Relaxed structures from a DFT study of Ga on Al's site near the interface of Al2O3 on GaN(0001)

They can include metastable forms and reference structures, such as a clean host or a free molecule. Learned potentials proposed many of the starting structures, and made any amorphous part.

A periodic cell (Al51Ga76H4N75O79, charge -1, net moment 1 μB), relaxed in HSE06:
285
Lattice="11.4785 0 0 -0.4415 11.47 0 -0.3313 -0.3754 23.6772" pbc="T T T"
N 0.766 10.11 0.026
N 2.517 4.027 0.098
N 10.927 4.815 0.148
N 7.836 5.528 0.066
N 6.522 0.191 0.234
N 0.307 1.715 0.199
N 8.695 2.512 0.174
N 4.731 6.282 0.198
N 6.934 8.58 0.174
N 3.87 9.38 0.193
N 1.661 7.08 0.262
N 10.024 7.859 0.301
N 9.133 10.888 0.309
Ga 5.137 1.503 0.66
Ga 2.132 2.211 0.683
Ga 7.329 3.773 0.696
Ga 2.514 10.647 0.729
Ga 8.292 0.755 0.841
Ga 10.447 3.033 0.778
Ga 4.293 4.483 0.764
Ga 1.204 5.258 0.8
Ga 9.553 6.031 0.809
Ga 6.537 6.775 0.788
Ga 3.457 7.591 0.826
Ga 0.321 8.383 0.828
Ga 5.636 9.852 0.825
Ga 10.938 11.361 0.792
Ga 8.662 9.108 0.892
N 5.168 1.459 2.663
N 2.096 2.216 2.671
N 10.487 2.99 2.738
N 7.372 3.753 2.703
N 4.291 4.505 2.729
N 2.522 10.638 2.706
N 10.939 11.39 2.745
N 8.271 0.708 2.783
N 1.212 5.279 2.751
N 9.594 6.034 2.767
N 6.512 6.806 2.751
N 3.42 7.577 2.766
N 0.338 8.347 2.771
N 8.704 9.103 2.822
N 5.628 9.872 2.768
Ga 3.415 0.951 3.334
Ga 5.622 3.228 3.339
Ga 6.492 0.203 3.363
Ga 0.339 1.712 3.355
Ga 8.708 2.501 3.366
Ga 2.531 3.988 3.358
Ga 10.926 4.766 3.388
Ga 7.824 5.518 3.371
Ga 4.745 6.287 3.364
Ga 1.655 7.059 3.393
Ga 10.043 7.82 3.391
Ga 6.938 8.586 3.408
Ga 3.849 9.374 3.369
Ga 0.779 10.129 3.398
Ga 9.163 10.9 3.391
N 6.507 0.19 5.319
N 3.415 0.943 5.302
N 0.338 1.699 5.32
N 8.728 2.479 5.33
N 5.63 3.228 5.303
N 2.529 3.989 5.324
N 10.931 4.758 5.346
N 7.836 5.524 5.326
N 4.747 6.295 5.322
N 1.654 7.05 5.345
N 10.053 7.815 5.346
N 3.855 9.364 5.325
N 0.775 10.113 5.346
N 9.175 10.889 5.345
N 6.954 8.595 5.355
Ga 4.304 4.503 5.93
Ga 11.381 -0.079 5.989
Ga 8.281 0.689 5.955
Ga 5.176 1.453 5.95
Ga 2.094 2.205 5.97
Ga 10.498 2.969 5.973
Ga 7.393 3.742 5.954
Ga 1.215 5.267 5.984
Ga 9.599 6.031 5.967
Ga 6.519 6.802 5.955
Ga 3.422 7.575 5.953
Ga 0.335 8.329 5.984
Ga 8.736 9.1 5.97
Ga 5.623 9.877 5.955
Ga 2.535 10.636 5.971
N -0.078 -0.098 7.948
N 8.295 0.671 7.91
N 5.173 1.448 7.901
N 2.093 2.199 7.934
N 10.512 2.951 7.937
N 7.401 3.736 7.908
N 4.311 4.506 7.879
N 9.598 6.021 7.919
N 6.534 6.811 7.901
N 3.424 7.576 7.906
N 0.344 8.315 7.938
N 8.76 9.093 7.922
N 5.628 9.881 7.904
N 2.53 10.63 7.922
N 1.213 5.261 7.956
Ga 6.519 0.199 8.544
Ga 8.73 2.454 8.538
Ga 5.628 3.227 8.521
Ga 2.565 3.978 8.538
Ga 4.762 6.296 8.491
Ga 6.974 8.616 8.51
Ga 3.861 9.369 8.541
Ga 3.419 0.93 8.583
Ga 0.344 1.668 8.62
Ga 10.9 4.748 8.569
Ga 7.834 5.521 8.561
Ga 1.672 7.058 8.57
Ga 10.062 7.789 8.578
Ga 0.79 10.083 8.613
Ga 9.191 10.88 8.577
N 4.777 6.306 10.417
N 6.991 8.661 10.439
N 6.517 0.238 10.486
N 3.406 0.927 10.538
N 8.737 2.457 10.473
N 5.624 3.231 10.461
N 2.598 3.973 10.496
N 10.875 4.74 10.537
N 7.804 5.515 10.523
N 10.073 7.75 10.528
N 3.86 9.382 10.483
N 9.219 10.881 10.528
N 0.344 1.63 10.615
N 1.7 7.029 10.55
N 0.813 10.015 10.575
Ga 1.221 5.216 10.992
Ga 10.474 2.927 11.129
Ga 7.387 3.704 11.087
Ga 4.372 4.545 11.078
Ga 6.511 6.866 11.063
Ga 3.491 7.591 11.073
Ga 8.775 9.1 11.09
Ga 5.643 9.922 11.059
Ga 8.296 0.676 11.176
Ga 5.17 1.476 11.156
Ga 2.117 2.211 11.188
Ga 2.543 10.616 11.233
Ga 9.535 6.014 11.254
Ga 0.342 8.232 11.252
Ga -0.505 11.263 11.292
H 8.369 0.687 12.726
O 1.084 5.025 12.812
O 6.567 7.39 12.817
O 7.303 3.281 12.903
O 4.754 4.689 12.94
O 3.907 7.527 12.866
O 9.075 8.937 12.911
O 5.369 10.076 12.873
O 4.947 1.654 13.006
O 1.854 2.464 13.024
O 10.391 2.981 13.053
O 9.035 6.117 13.092
O -0.231 10.687 13.072
O 2.575 10.892 13.099
O 0.242 7.838 13.154
Al 8.133 7.638 13.648
Al 5.603 3.171 13.79
Al 0.48 3.598 13.776
Al 5.288 8.455 13.803
Al 8.748 2.826 13.895
Al 4.07 6.08 13.878
Al 0.846 6.361 13.942
Al 4.243 11.1 13.906
Al 10.581 9.184 14.058
Al 1.102 11.147 14.299
Al 2.75 2.411 14.559
O 2.464 6.167 14.704
O -0.289 5.191 14.786
O 6.962 8.617 14.808
O 8.712 1.336 14.892
Al 9.352 5.712 14.871
O 4.279 9.537 14.945
O 4.108 3.485 14.997
O 8.953 4.011 15.124
O 5.06 6.903 15.051
O 9.653 7.597 15.059
O 5.535 0.53 15.244
O 0.374 0.831 15.161
O 2.987 0.753 15.212
O 0.719 9.633 15.217
O 9.483 10.211 15.202
O 6.624 2.943 15.301
O 1.319 3.151 15.333
Al 10.159 0.451 15.54
O 7.513 5.942 15.537
Al 7.093 1.183 15.772
Al 8.019 9.544 15.891
Al 6.502 7.307 16.096
Al 7.472 4.257 16.232
Al 4.291 0.759 16.502
Al 2.448 6.483 16.455
O 7.323 10.996 16.507
Al -0.123 5.037 16.607
Al 4.087 9.177 16.62
Al 0.608 1.979 16.702
Al 4.363 3.947 16.711
O 0.748 6.532 16.748
O 2.618 8.21 16.786
O 9.742 5.763 16.898
Al 0.977 9.047 16.859
Al 9.633 7.542 16.995
O 7.963 8.149 16.991
O 10.46 1.161 17.13
O 4.013 2.316 17.334
O 5.895 4.596 17.34
O 5.336 8.084 17.333
O 3.211 5.181 17.361
O 10.762 8.854 17.367
O 6.631 1.436 17.503
O 0.189 3.589 17.499
O 3.956 10.749 17.485
O 8.394 3.86 17.745
O 1.689 1.305 18.006
Al 7.533 0.011 18.169
O 1.541 9.826 18.44
Al 9.05 5.315 18.651
Ga 7.429 2.611 18.791
Al 10.262 0.954 18.902
O 9.671 7.207 18.924
O 8.492 9.979 18.935
Al 3.281 2.304 18.967
Al 5.039 7.703 19.042
Al 10.187 9.321 19.009
O 8.534 1.127 19.082
Al 1.494 -0.046 19.188
Al 5.869 4.702 19.217
O 5.923 10.676 19.244
O -0.686 10.98 19.19
Al 0.33 3.565 19.36
O 2.163 3.682 19.355
O 10.679 4.987 19.407
Al 2.917 5.325 19.379
O 4.609 6.042 19.38
O 1.634 6.644 19.417
O 3.714 8.816 19.443
Al 4.118 10.648 19.385
O 3.432 0.611 19.647
Al 1.896 8.449 19.637
O 4.745 3.333 19.698
O 7.54 5.29 19.72
O -0.369 2.098 19.791
Al -0.254 6.688 19.801
Al 7.136 9.573 19.872
O 6.443 8.025 19.986
O 0.05 8.521 20.03
O 1.572 -0.306 21.086
O 6.735 2.166 21.338
O 0.589 3.898 21.348
O 3.066 5.177 21.307
O 3.967 10.616 21.348
O 5.798 4.82 21.535
O 10.713 6.371 21.539
O 1.984 8.64 21.461
Al 3.145 0.47 21.639
O 9.319 0.712 21.641
O 3.39 2.311 21.581
Al 5.213 2.989 21.558
O 8.951 3.891 21.602
Al 7.6 5.159 21.648
O 7.318 9.717 21.609
O 10.003 9.301 21.723
Al 0.423 9.606 21.727
O 7.995 6.942 21.769
O 4.797 7.664 21.791
Al 8.367 2.129 21.941
Al 2.238 3.698 21.874
Al 10.587 4.577 21.936
Al 6.605 8.076 21.919
Al 4.472 5.925 22.016
Al 3.611 9.004 22.006
Al 8.78 10.569 22.142
Al 9.59 7.58 22.151
H 6.225 -0.222 22.892
H -0.109 1.309 22.857
H 1.33 6.73 22.92
N 3.068 0.527 23.642
N 5.243 2.891 23.661

A periodic cell (Al51Ga76H4N75O79, charge -1, net moment 1 μB), relaxed in HSE06:
285
Lattice="11.4785 0 0 -0.4415 11.47 0 -0.3313 -0.3754 23.6772" pbc="T T T"
N 8.759 2.433 0.023
N 7.869 5.49 0.048
N 5.62 3.251 0.146
N 2.536 4.019 0.086
N 10.953 4.784 0.132
N 4.752 6.272 0.14
N 6.547 0.171 0.248
N 0.359 1.69 0.194
N 1.689 7.067 0.239
N 6.969 8.555 0.167
N 3.9 9.382 0.173
N 10.067 7.822 0.253
N 9.187 10.86 0.291
Ga 5.164 1.46 0.724
Ga 2.173 2.203 0.683
Ga 10.465 2.987 0.725
Ga 7.439 3.712 0.682
Ga 2.542 10.653 0.698
Ga 8.33 0.732 0.804
Ga 4.3 4.506 0.784
Ga 1.223 5.246 0.79
Ga 9.585 6.008 0.789
Ga 6.555 6.742 0.758
Ga 3.489 7.586 0.791
Ga 0.353 8.378 0.792
Ga 5.668 9.828 0.82
Ga 10.984 11.345 0.789
Ga 8.704 9.071 0.867
N 5.188 1.436 2.702
N 2.12 2.207 2.675
N 10.502 2.97 2.708
N 7.418 3.725 2.693
N 4.306 4.503 2.741
N 1.228 5.269 2.742
N 9.614 6.023 2.749
N 6.53 6.785 2.732
N 3.439 7.572 2.744
N 0.356 8.341 2.745
N 2.539 10.632 2.691
N 10.96 11.376 2.742
N 8.294 0.688 2.76
N 8.727 9.085 2.803
N 5.649 9.856 2.765
Ga 3.428 0.936 3.35
Ga 0.356 1.702 3.345
Ga 5.65 3.22 3.327
Ga 6.522 0.181 3.37
Ga 8.737 2.472 3.369
Ga 2.544 3.98 3.36
Ga 10.938 4.747 3.366
Ga 7.845 5.501 3.355
Ga 4.761 6.288 3.362
Ga 1.672 7.054 3.374
Ga 10.066 7.807 3.38
Ga 6.958 8.569 3.397
Ga 3.865 9.368 3.36
Ga 0.801 10.116 3.391
Ga 9.181 10.883 3.381
N 6.516 0.179 5.33
N 3.42 0.932 5.319
N 0.342 1.69 5.318
N 8.733 2.46 5.335
N 5.638 3.22 5.299
N 2.533 3.983 5.325
N 10.935 4.748 5.331
N 7.843 5.516 5.316
N 4.752 6.296 5.321
N 1.657 7.049 5.332
N 10.059 7.81 5.34
N 3.861 9.363 5.324
N 0.782 10.107 5.345
N 9.176 10.881 5.345
N 6.958 8.592 5.352
Ga 7.4 3.734 5.948
Ga 4.312 4.498 5.921
Ga 6.527 6.798 5.949
Ga 3.422 7.575 5.948
Ga 11.381 -0.09 5.987
Ga 8.281 0.674 5.979
Ga 5.185 1.444 5.957
Ga 2.097 2.198 5.973
Ga 10.501 2.962 5.967
Ga 1.216 5.266 5.972
Ga 9.606 6.025 5.959
Ga 0.339 8.325 5.988
Ga 8.739 9.093 5.973
Ga 5.625 9.872 5.974
Ga 2.537 10.626 5.987
N 8.27 0.663 7.946
N 5.166 1.442 7.919
N 2.085 2.195 7.94
N 10.499 2.953 7.93
N 7.394 3.733 7.903
N 4.309 4.505 7.87
N 1.205 5.268 7.945
N 9.595 6.021 7.916
N 6.531 6.815 7.897
N 3.41 7.583 7.899
N 0.334 8.321 7.947
N 8.749 9.093 7.93
N 5.612 9.888 7.937
N 2.518 10.623 7.947
N -0.096 -0.107 7.952
Ga 8.72 2.456 8.543
Ga 5.622 3.226 8.521
Ga 2.557 3.986 8.52
Ga 4.75 6.306 8.472
Ga 6.964 8.618 8.525
Ga 6.492 0.204 8.612
Ga 3.412 0.925 8.595
Ga 0.322 1.664 8.602
Ga 10.898 4.747 8.565
Ga 7.828 5.518 8.551
Ga 1.664 7.063 8.576
Ga 10.052 7.792 8.586
Ga 3.846 9.359 8.578
Ga 0.774 10.086 8.64
Ga 9.175 10.874 8.603
N 4.754 6.328 10.384
N 8.717 2.463 10.48
N 5.61 3.237 10.462
N 2.583 3.989 10.475
N 10.872 4.74 10.538
N 7.795 5.508 10.512
N 10.053 7.76 10.538
N 6.968 8.666 10.456
N 3.828 9.369 10.531
N 6.451 0.262 10.605
N 3.374 0.923 10.563
N 0.301 1.629 10.581
N 1.678 7.042 10.556
N 0.779 10.033 10.621
N 9.182 10.881 10.564
Ga 1.213 5.231 10.995
Ga 6.486 6.849 11.041
Ga 2.066 2.224 11.12
Ga 10.458 2.931 11.132
Ga 7.372 3.707 11.094
Ga 4.36 4.573 11.05
Ga 3.47 7.563 11.136
Ga 8.745 9.092 11.13
Ga 5.612 9.901 11.112
Ga 8.274 0.695 11.206
Ga 5.073 1.551 11.238
Ga 9.528 6.013 11.238
Ga -0.099 -0.18 11.32
Ga 0.319 8.238 11.275
Ga 2.519 10.614 11.28
H 8.428 0.777 12.76
O 4.819 4.805 12.848
O 1.119 5.075 12.828
O 6.552 7.306 12.796
O 1.77 2.458 12.933
O 7.29 3.255 12.921
O 3.829 7.387 12.932
O 5.331 9.913 12.939
O 9.016 8.911 12.957
O 4.574 2.104 13.064
O 10.4 2.965 13.056
O 9.076 6.096 13.074
O -0.307 10.812 13.15
O 0.22 7.9 13.181
O 2.572 10.867 13.169
Al 8.088 7.55 13.67
Al 5.618 3.406 13.784
Al 0.507 3.618 13.754
Al 5.257 8.226 13.841
Al 8.762 2.73 13.897
Al 3.945 5.903 14.019
Al 0.804 6.401 13.961
Al 4.179 10.746 14.01
Al 10.492 9.214 14.122
Al 3.004 2.504 14.237
Al 1.415 -0.208 14.37
O -0.288 5.161 14.805
Al 9.369 5.668 14.842
O 2.339 6.26 14.84
O 6.907 8.475 14.815
O 4.08 3.909 14.937
O 8.585 1.306 14.983
O 4.215 9.316 15.03
O 8.953 3.952 15.1
O 5.049 6.757 15.065
O 9.719 7.582 15.065
O 5.298 0.518 15.161
O 2.716 0.91 15.184
O 1.514 3.199 15.195
O 6.496 2.971 15.336
O 0.665 9.769 15.293
O 9.367 10.192 15.281
O 7.554 5.931 15.368
O 0.094 0.887 15.518
Al 6.911 1.141 15.755
Al 9.903 0.403 15.874
Al 7.887 9.457 15.883
Al 6.46 7.156 16.133
Al 7.488 4.271 16.18
Al 4.008 0.744 16.441
O 6.992 10.83 16.395
Al 1.009 2.057 16.497
Al -0.231 4.907 16.643
Al 2.285 6.496 16.607
Al 4.421 4.085 16.72
Al 4.013 9.119 16.736
O 9.665 5.728 16.861
O 2.453 8.243 16.922
O 0.63 6.342 17.007
Al 9.665 7.518 16.958
O 7.956 8.064 17.001
Al 0.923 9.278 16.962
O 4.09 2.367 17.13
O 5.964 4.877 17.232
O 5.3 8.024 17.341
O 0.102 3.348 17.365
O 3.239 5.258 17.395
O 10.735 8.867 17.403
O 3.878 10.775 17.43
O 6.884 1.437 17.512
O 9.527 0.585 17.604
O 8.352 3.9 17.725
O 1.921 1.245 17.826
Al 7.821 -0.023 18.011
O 1.49 10.004 18.511
Al 9.048 5.321 18.644
Al 3.307 2.357 18.783
Ga 7.372 2.699 18.765
O 9.713 7.152 18.925
O 8.438 10.059 19.024
Al 5.877 4.809 19.129
Al 5.066 7.774 19.076
Al 10.15 9.177 19.087
Al 1.263 0.158 19.248
O 4.465 3.722 19.228
O 5.973 10.859 19.168
Al 0.322 3.386 19.27
O 2.076 3.616 19.273
O 10.729 4.863 19.275
Al 3.069 5.179 19.337
Al 4.159 10.782 19.327
O 1.771 6.614 19.423
O 3.748 8.922 19.356
O 10.72 10.801 19.439
Al 10.054 0.729 19.453
O 4.683 6.149 19.513
O 0.049 1.693 19.55
Al 1.941 8.472 19.574
O 3.615 0.802 19.662
O 8.579 1.727 19.722
O 7.545 5.297 19.727
Al -0.108 6.582 19.703
Al 7.037 9.746 19.942
O 6.468 8.147 20.002
O 0.116 8.411 19.983
O 1.644 -0.205 21.093
O 0.54 3.674 21.315
O 3.044 5.138 21.288
O 4.034 10.649 21.315
O 6.648 2.068 21.442
O 2.038 8.707 21.405
O 9.579 0.566 21.472
O 8.969 3.86 21.549
O 10.757 6.255 21.454
Al 3.255 0.538 21.573
Al 8.4 2.017 21.607
O 3.544 2.403 21.626
O 5.786 4.717 21.555
Al 7.61 5.117 21.642
O 10.041 9.198 21.66
Al 0.482 9.646 21.653
O 7.315 9.778 21.669
Al 2.238 3.669 21.85
O 8.01 6.917 21.75
O 4.824 7.681 21.781
Al 5.282 2.956 21.93
Al 10.606 4.499 21.925
Al 4.473 5.92 21.916
Al 6.641 8.086 21.91
Al 3.654 9.045 21.981
Al 9.652 7.479 22.089
Al 8.873 10.473 22.139
H 6.222 -0.217 22.905
H -0.024 1.268 22.852
H 1.36 6.705 22.896
N 3.122 0.541 23.631
N 0.465 9.733 23.661

A periodic cell (Al51Ga76H4N75O79, charge -2), relaxed in HSE06:
285
Lattice="11.4785 0 0 -0.4415 11.47 0 -0.3313 -0.3754 23.6772" pbc="T T T"
N 7.875 5.487 0.031
N 8.77 2.434 0.05
N 2.54 4.022 0.071
N 10.944 4.781 0.122
N 4.763 6.273 0.077
N 0.367 1.693 0.197
N 5.623 3.261 0.174
N 1.693 7.069 0.227
N 6.973 8.566 0.17
N 3.905 9.392 0.167
N 6.551 0.176 0.262
N 10.074 7.826 0.263
N 9.189 10.866 0.294
Ga 5.171 1.466 0.73
Ga 2.181 2.209 0.675
Ga 10.471 2.986 0.728
Ga 7.45 3.714 0.681
Ga 6.556 6.743 0.725
Ga 2.547 10.661 0.688
Ga 8.333 0.736 0.813
Ga 4.302 4.525 0.761
Ga 1.221 5.245 0.768
Ga 9.584 6.01 0.781
Ga 3.506 7.582 0.753
Ga 0.362 8.383 0.785
Ga 5.672 9.835 0.816
Ga 10.987 11.348 0.785
Ga 8.708 9.076 0.864
N 5.191 1.439 2.71
N 2.125 2.209 2.673
N 10.51 2.971 2.715
N 7.423 3.728 2.699
N 4.308 4.511 2.73
N 1.23 5.27 2.728
N 9.618 6.024 2.746
N 6.533 6.786 2.716
N 3.446 7.572 2.721
N 0.363 8.343 2.743
N 2.544 10.635 2.688
N 10.965 11.378 2.743
N 8.298 0.689 2.772
N 8.732 9.087 2.804
N 5.652 9.858 2.766
Ga 3.432 0.938 3.348
Ga 0.362 1.703 3.345
Ga 5.651 3.227 3.319
Ga 7.847 5.505 3.349
Ga 3.868 9.366 3.348
Ga 6.525 0.182 3.373
Ga 8.742 2.474 3.37
Ga 2.549 3.985 3.35
Ga 10.944 4.75 3.362
Ga 4.767 6.292 3.35
Ga 1.681 7.054 3.359
Ga 10.072 7.808 3.373
Ga 6.961 8.567 3.388
Ga 0.807 10.118 3.387
Ga 9.186 10.884 3.383
N 6.52 0.178 5.334
N 3.423 0.932 5.319
N 0.347 1.689 5.319
N 8.737 2.46 5.339
N 5.641 3.222 5.296
N 2.537 3.984 5.32
N 10.94 4.749 5.33
N 7.846 5.518 5.313
N 4.756 6.296 5.314
N 1.663 7.048 5.323
N 10.065 7.81 5.337
N 6.962 8.591 5.347
N 3.864 9.362 5.319
N 0.787 10.107 5.345
N 9.181 10.88 5.348
Ga 7.403 3.735 5.946
Ga 4.316 4.499 5.918
Ga 6.53 6.798 5.947
Ga 3.427 7.574 5.943
Ga 11.386 -0.09 5.989
Ga 8.285 0.673 5.981
Ga 5.188 1.445 5.957
Ga 2.102 2.199 5.972
Ga 10.506 2.962 5.967
Ga 1.222 5.267 5.968
Ga 9.61 6.025 5.957
Ga 0.345 8.323 5.983
Ga 8.742 9.091 5.971
Ga 5.628 9.87 5.972
Ga 2.543 10.625 5.986
N 8.273 0.659 7.949
N 5.17 1.441 7.919
N 2.089 2.193 7.941
N 10.504 2.95 7.93
N 7.398 3.731 7.902
N 4.313 4.504 7.868
N 1.21 5.266 7.942
N 9.599 6.02 7.913
N 6.535 6.812 7.895
N 3.414 7.579 7.895
N 0.339 8.318 7.944
N 8.752 9.089 7.928
N 5.616 9.884 7.936
N 2.524 10.622 7.947
N -0.093 -0.109 7.955
Ga 8.724 2.453 8.545
Ga 5.626 3.225 8.525
Ga 2.562 3.985 8.524
Ga 4.755 6.303 8.476
Ga 6.968 8.613 8.529
Ga 6.493 0.2 8.617
Ga 3.417 0.924 8.6
Ga 0.327 1.662 8.608
Ga 10.901 4.745 8.565
Ga 7.833 5.516 8.554
Ga 1.669 7.061 8.578
Ga 10.055 7.79 8.587
Ga 3.85 9.353 8.58
Ga 0.778 10.084 8.64
Ga 9.178 10.867 8.608
N 4.76 6.322 10.386
N 8.722 2.455 10.48
N 5.615 3.234 10.463
N 2.588 3.986 10.477
N 10.875 4.736 10.533
N 7.801 5.506 10.512
N 10.056 7.757 10.536
N 6.971 8.657 10.458
N 3.831 9.358 10.529
N 6.449 0.256 10.608
N 3.38 0.923 10.567
N 0.307 1.626 10.587
N 1.682 7.039 10.554
N 0.783 10.031 10.616
N 9.184 10.869 10.567
Ga 1.215 5.228 10.996
Ga 2.073 2.223 11.137
Ga 10.461 2.928 11.138
Ga 7.379 3.704 11.099
Ga 4.366 4.569 11.061
Ga 6.491 6.843 11.054
Ga 5.615 9.89 11.117
Ga 8.274 0.686 11.21
Ga 9.534 6.012 11.246
Ga 3.476 7.554 11.153
Ga 8.744 9.08 11.151
Ga 5.076 1.554 11.258
Ga 0.322 8.237 11.275
Ga 2.524 10.607 11.276
Ga -0.54 11.284 11.325
H 8.416 0.751 12.76
O 1.109 5.071 12.824
O 6.556 7.291 12.808
O 1.787 2.468 12.947
O 7.301 3.26 12.919
O 4.82 4.798 12.852
O 3.833 7.362 12.942
O 5.335 9.883 12.937
O 9.002 8.879 12.97
O 4.58 2.121 13.078
O 10.403 2.961 13.056
O 9.099 6.086 13.074
O -0.313 10.807 13.147
O 0.219 7.9 13.169
O 2.58 10.845 13.154
Al 8.072 7.517 13.722
Al 5.625 3.422 13.811
Al 0.509 3.615 13.764
Al 8.761 2.736 13.909
Al 5.265 8.198 13.868
Al 0.788 6.402 13.953
Al 4.182 10.717 13.999
Al 3.941 5.866 14.055
Al 10.471 9.193 14.139
Al 3.013 2.518 14.277
Al 1.407 -0.207 14.374
O -0.277 5.15 14.81
Al 9.385 5.659 14.844
O 2.319 6.277 14.828
O 6.895 8.46 14.85
O 8.598 1.288 14.956
O 4.089 3.953 14.978
O 4.213 9.304 15.037
O 5.338 0.494 15.118
O 8.983 3.942 15.117
O 5.045 6.747 15.07
O 9.757 7.571 15.072
O 2.737 0.882 15.168
O 1.511 3.185 15.207
O 6.528 2.98 15.324
O 7.582 5.935 15.304
O 0.653 9.77 15.29
O 9.34 10.159 15.288
O 0.092 0.875 15.496
Al 6.936 1.133 15.749
Al 9.897 0.372 15.862
Al 7.852 9.445 15.945
Al 7.518 4.263 16.208
Al 6.442 7.054 16.186
Al 4.07 0.727 16.391
Al 0.967 2.056 16.501
O 7.024 10.856 16.46
Al 2.245 6.547 16.581
Al -0.246 4.921 16.654
Al 4.021 9.109 16.747
Al 4.422 4.125 16.851
O 9.652 5.733 16.861
O 2.436 8.277 16.917
O 0.594 6.379 16.992
Al 9.687 7.522 16.969
O 7.962 8.023 17.021
Al 0.916 9.312 16.97
O 4.039 2.345 17.061
O 5.998 5.021 17.185
O 0.082 3.358 17.36
O 3.207 5.355 17.38
O 5.288 8 17.359
O 10.734 8.899 17.411
O 3.877 10.775 17.414
O 6.844 1.488 17.465
O 9.573 0.584 17.582
O 8.363 3.882 17.75
O 1.852 1.262 17.847
Al 7.822 0.129 18.079
O 1.492 10.022 18.525
Al 9.028 5.308 18.638
Al 3.24 2.351 18.71
Ga 7.199 2.731 18.847
O 9.747 7.177 18.921
O 4.349 3.826 18.956
Al 5.076 7.754 19.098
Al 10.144 9.174 19.099
O 8.47 10.075 19.069
Al 5.936 4.724 19.181
O 5.955 10.873 19.16
Al 1.248 0.17 19.266
Al 0.284 3.382 19.264
O 2.031 3.611 19.279
O 10.723 4.873 19.279
Al 3.042 5.192 19.293
Al 4.155 10.793 19.309
Al 10.025 0.684 19.429
O 1.753 6.63 19.422
O 3.749 8.915 19.352
O 10.733 10.792 19.477
O 3.603 0.823 19.635
O 8.406 1.475 19.633
O -0.026 1.705 19.564
O 4.706 6.135 19.615
Al 1.941 8.482 19.577
O 7.583 5.433 19.737
Al -0.119 6.591 19.711
Al 7.034 9.78 19.932
O 6.473 8.178 20.009
O 0.12 8.427 20.015
O 1.648 -0.18 21.101
O 0.531 3.662 21.331
O 3.035 5.126 21.254
O 4.026 10.664 21.298
O 2.044 8.724 21.408
O 9.594 0.59 21.492
O 8.947 3.804 21.504
O 5.803 4.654 21.512
O 10.732 6.243 21.459
Al 3.267 0.555 21.553
O 6.623 1.889 21.601
Al 8.365 1.954 21.598
O 3.575 2.416 21.61
Al 7.626 5.13 21.587
Al 0.477 9.655 21.635
O 10.035 9.205 21.681
O 7.305 9.811 21.671
Al 2.24 3.667 21.824
Al 4.495 5.921 21.797
O 8.005 6.939 21.783
O 4.833 7.703 21.784
Al 10.583 4.474 21.91
Al 6.645 8.116 21.904
Al 5.318 2.91 21.964
Al 3.662 9.061 21.97
Al 9.649 7.486 22.098
Al 8.869 10.488 22.136
H 6.238 -0.18 22.918
H -0.025 1.275 22.855
H 1.358 6.707 22.884
N 3.132 0.551 23.629
N 0.469 9.739 23.659
